Calculated properties

gaseous GeH3(NMe2), name: (dimethylamino)germane / binary-encounter-Bethe (BEB) theory on G0W0 levels//ωB97X-D3(BJ) (remark: not checked against measurements) / total electron ionization cross section at 70 eV: 13.3 Å² / total electron ionization cross section at 100 eV: 12.7 Å² / total electron ionization cross section at 200 eV: 9.82 Å² / total electron ionization cross section at 500 eV: 5.64 Å² / total electron ionization cross section at 1000 eV: 3.39 Å²
Si(100)(2×1) with 0.5 ML OH and 0.5 ML H paired on each dimer, with OH confined to one side of the row, Hf atom (in C16H41HfN4; bonded to 4 N, and to O of the surface) of reacted Hf(NEt2)4 (turned into C16H41HfN4 (with H from the slab, on O)), adsorbate coverage of 0.42 per nm² / r2SCAN ΔSCF on r2SCAN+rVV10 geometries (remark: its lab check passed, but had no case like this; the surface is metastable, as it has a lower form; its calibration, in a metal, may not carry over; other products may be lower; less sure for a transition metal in a compound) / Hf 4f7/2 BE (vs. E_vac of the adsorbate-free surface, one-point calibration to experiment): 20.17 eV